MoTiH (Amm2) | PET-OMat-S (machine-learned potential) | volume: 11.7 Å³ per atom